## Ti8Ta2C5 [P-1]
DFT (PBEsol) results
density of states within about 0.4 eV of the Fermi level: 0.634 states/eV per atom

## (010) FeBi2HfO6 surface [P21/c], 9.0 Å thick film
r²SCAN+rVV10 results
largest spin moment on one atom: 3.517 μB

## BaPd5Au7 [Imm2]
vdW-DF3-opt1 results
density of states within about 0.4 eV of the Fermi level: 0.509 states/eV per atom

## delta′-NbN [P63/mmc], Pd substituting for Nb, 1 in 18
DFT (PBEsol) results
substitution energy: 3.9 eV

## (10-10) Mg4NiAu2 surface [R-3m], 3.9 Å thick film
DFT (LDA) results
remark: doubtful: it includes the strain energy of another functional's geometry
surface energy: 1.2 J/m2

## ZrNbCGe [P-3m1]
DFT (PBEsol) results
computed band gap: 0.0 eV

## CoAgCu5 [R3m], (11-20) surface, 5.2 Å film
DFT (PBEsol) results
remark: doubtful
density of states within about 0.2 eV of the Fermi level: 0.554 states/eV per atom
spin polarisation near the Fermi level: -36.91 %

## (010) Zr5In surface [Cmmm], 6.8 Å thick film
DFT (r2SCAN) results
density of states within about 0.2 eV of the Fermi level: 1.795 states/eV per atom

## monoclinic Ba2TiO4, antimony dopant on a titanium site (SbTi), substitution level 1/4
BEEF-vdW results
net spin moment of the cell: 0.999 μB
largest spin moment on one atom: 0.175 μB

## (100) VO surface [P4/nmm], 9.8 Å thick film
DFT (r2SCAN) results
density of states within about 0.2 eV of the Fermi level: 0.291 states/eV per atom

## HgZn3STe3 [Amm2]
SevenNet-0 (machine-learned potential) results
bulk modulus: 43 GPa

## Ru4GeSi3 [P4/mmm], gallium dopant on a germanium site (GaGe), substitution level 1/4
DFT (PBEsol) results
density of states within about 0.4 eV of the Fermi level: 0.188 states/eV per atom

## HfTa2Al2 [P4/mbm], (101) surface, 10.8 Å film
DFT (PBEsol) results
density of states within about 0.2 eV of the Fermi level: 0.729 states/eV per atom

## Y8RuCu2 [C2/m], (100) surface, 8.1 Å film
DFT (r2SCAN) results
computed band gap: 0.0 eV

## GaAl5P3Sb3 [Pmm2], neutral antisite gallium on the phosphorus sublattice (GaP) (site 2 of 2), 24-atom cell, chemical potentials of the pure elements
MACE-MPA-0 (machine-learned potential) results
formation energy: 2.0 eV

## (010) Li2BrI surface [Cm], 6.5 Å thick film
hybrid DFT (HSE06) results
computed band gap: 5.5 eV

## ZrRu6P4 [P-6m2], neutral ruthenium vacancy (VRu) (4-fold site), 33-site supercell
DFT (r2SCAN) results
density of states within about 0.4 eV of the Fermi level: 0.429 states/eV per atom

## RbSnCl3 [P21/m], (100) surface, 22.0 Å film
HSEsol results
computed band gap: 4.0 eV

## MgY2HfO6 [P21/c], phosphorus dopant on an oxygen site (PO) (site 3 of 3), substitution level 1/24
r²SCAN0 results
remark: doubtful
computed widest gap near the Fermi level: 2.849 eV

## HgZn2O3 [Fdd2]
DFT (LDA) results
remark: doubtful: it includes the strain energy of another functional's geometry
formation energy: -1.3 eV/atom

## WMo2Co2 [I4mm]
DFT (PBEsol) results
transverse speed of sound in a polycrystal: 2.930 km/s
elastic Debye temperature: 411.0 K

## (100) RbMnP surface [P4/nmm], 13.4 Å thick film
hybrid DFT (HSE06) results
computed band gap: 0.0 eV

## MgY3Pd2CuAl2 [Amm2], neutral antisite magnesium on the aluminum sublattice (MgAl), 36-atom cell, chemical potentials of the pure elements
DFT (PBEsol) results
formation energy: 0.7 eV

## Ca6ZnGa [I4/mmm]
HSE12s results
density of states within about 0.4 eV of the Fermi level: 0.642 states/eV per atom